r²SCAN+rVV10 predicts that NaTaKr2Cl6 (Fm-3m) has a crystallographic density Dx of 3.45 g/cm3 and an energy of cohesion of 3.15 eV/atom.

DFT-r2SCAN gives hexagonal Sc-Be compound ScBe5 (No. 191) a crystallographic density Dx of 2.39 g/cm3, an E_hull (compound itself excluded from the hull) of -36 meV/atom, an energy of cohesion of 4.05 eV/atom and an electronic density of states at the Fermi level N(EF) of 0.24 per eV per atom. As measured, ScBe5 (P6/mmm) has a density of 2.381 g/cm³ (X-ray density).

DFT-PBEsol gives tetragonal Tc5SiB2 (No. 140) a crystallographic density Dx of 9.59 g/cm3 and an electronic density of states at the Fermi level N(EF) of 0.99 per eV per atom.

DFT-r2SCAN gives cubic magnesium palladium phosphide (Mg2PdP) (No. 225) a crystallographic density Dx of 4.72 g/cm3, an E_hull (compound itself excluded from the hull) of 342 meV/atom, an energy of cohesion of 3.15 eV/atom and an electronic density of states at the Fermi level N(EF) of 0.36 per eV per atom.

DFT-r2SCAN predicts that tetragonal TmB2C2 (No. 140) has a crystallographic density Dx of 7.25 g/cm3 and an electronic density of states at the Fermi level N(EF) of 0.155 per eV per atom.

r²SCAN+rVV10 gives orthorhombic potassium copper niobium sulfide (K2CuNbS4) (No. 70) a crystallographic density Dx of 2.94 g/cm3, an E_hull (compound itself excluded from the hull) of -5 meV/atom and an energy of cohesion of 4.36 eV/atom.

DFT-r2SCAN gives double perovskite Ba2LuBiO6 a crystallographic density Dx of 8.07 g/cm3, an E_hull (compound itself excluded from the hull) of -95 meV/atom and an energy of cohesion of 5.45 eV/atom.

r²SCAN+rVV10 predicts that orthorhombic potassium tetrabromoindate (No. 52) has a crystallographic density Dx of 3.80 g/cm3, an E_hull (compound itself excluded from the hull) of -3 meV/atom and an energy of cohesion of 2.92 eV/atom.

r²SCAN+rVV10 gives BaBiTe3 (P4/nmm) a crystallographic density Dx of 6.75 g/cm3, an E_hull (compound itself excluded from the hull) of 54 meV/atom, an energy of cohesion of 3.39 eV/atom and an electronic density of states at the Fermi level N(EF) of 0.35 per eV per atom.

r²SCAN+D4 gives orthorhombic ZrGeTe4 (No. 36) a crystallographic density Dx of 6.14 g/cm3 and an E_hull (compound itself excluded from the hull) of -28 meV/atom.

DFT-PBE predicts that tetragonal Ta-Mo-Re compound Ta5Mo2Re (No. 123) has a crystallographic density Dx of 15.60 g/cm3, an E_hull (compound itself excluded from the hull) of -15 meV/atom, an energy of cohesion of 7.86 eV/atom and an electronic density of states at the Fermi level N(EF) of 0.73 per eV per atom.

DFT-r2SCAN predicts that W3MoC4 (P-6m2) has a crystallographic density Dx of 13.88 g/cm3, an E_hull (compound itself excluded from the hull) of 1 meV/atom, an energy of cohesion of 7.67 eV/atom and an electronic density of states at the Fermi level N(EF) of 0.16 per eV per atom.

r²SCAN+rVV10 predicts that trigonal lutetium silver copper telluride (Lu2AgCuTe4) (No. 156) has a crystallographic density Dx of 7.50 g/cm3, an E_hull (compound itself excluded from the hull) of 41 meV/atom and an energy of cohesion of 4.27 eV/atom.

DFT-r2SCAN predicts that Mo2P (Amm2) has a crystallographic density Dx of 8.31 g/cm3, an energy of cohesion of 5.19 eV/atom and an electronic density of states at the Fermi level N(EF) of 0.598 per eV per atom.

DFT-r2SCAN predicts that KBaTaO4 (I4mm) has a crystallographic density Dx of 6.42 g/cm3, an E_hull (compound itself excluded from the hull) of -5 meV/atom and an energy of cohesion of 6.15 eV/atom.

r²SCAN+rVV10 predicts that rhombohedral AgSbP2Se6 (No. 146) has a crystallographic density Dx of 5.03 g/cm3, an E_hull (compound itself excluded from the hull) of -12 meV/atom and an energy of cohesion of 3.11 eV/atom.

r²SCAN+rVV10 predicts that Ag3AsS3 (R3c) has a crystallographic density Dx of 5.62 g/cm3, an E_hull (compound itself excluded from the hull) of -3 meV/atom and an energy of cohesion of 3.27 eV/atom. When it is measured, the density is 5.53 g/cm³.

r²SCAN+rVV10 predicts that tetragonal thallium indium selenide (Tl3In5Se8) (No. 89) has a crystallographic density Dx of 6.81 g/cm3, an E_hull (compound itself excluded from the hull) of 25 meV/atom and an energy of cohesion of 3.26 eV/atom.

DFT-r2SCAN predicts that monoclinic Ba2B6O9(OH)4 (No. 4) has a crystallographic density Dx of 3.69 g/cm3, an E_hull (compound itself excluded from the hull) of -9 meV/atom and an energy of cohesion of 5.94 eV/atom.

DFT-r2SCAN gives tetragonal Cs-Ga-Pb compound Cs3Ga8Pb (No. 119) a crystallographic density Dx of 5.62 g/cm3, an E_hull (compound itself excluded from the hull) of 58 meV/atom, an energy of cohesion of 2.48 eV/atom and an electronic density of states at the Fermi level N(EF) of 0.33 per eV per atom.

r²SCAN+rVV10 predicts that monoclinic BiCdSe2I (No. 12) has a crystallographic density Dx of 6.91 g/cm3, an E_hull (compound itself excluded from the hull) of 3 meV/atom and an energy of cohesion of 2.73 eV/atom.

r²SCAN+rVV10 gives monoclinic rubidium manganese sulfide (RbMnS2) (No. 15) a crystallographic density Dx of 3.10 g/cm3, an E_hull (compound itself excluded from the hull) of 51 meV/atom and an energy of cohesion of 3.76 eV/atom.

DFT-PBEsol gives monoclinic YCI (No. 12) a crystallographic density Dx of 5.21 g/cm3 and an electronic density of states at the Fermi level N(EF) of 0.29 per eV per atom.

r²SCAN+rVV10 predicts that orthorhombic rubidium mercury bromide (RbHgBr3) (No. 62) has a crystallographic density Dx of 5.26 g/cm3, an E_hull (compound itself excluded from the hull) of 16 meV/atom and an energy of cohesion of 2.34 eV/atom.